Formula	Functional	Remark	Result
PtSn4 on a ZnO(10-10) substrate	DFT (r2SCAN)	-	areal energy density of the interface 0.86 J m⁻²
HfGe on a N-terminated diamond(100) substrate	DFT (r2SCAN)	-	areal energy density of the interface 1.68 J m⁻²
Rh(111)–β-gallia-structured Ga2O3(100) interface	r²SCAN+rVV10 with HSE06 band edges	-	n-type SBH 0.80 eV
HfTe2/monolayer BiOI	r²SCAN+rVV10 with HSE06 band edges	this method failed a lab check: a barrier's change between two contacts, against spectra	p-type SBH 2.007 eV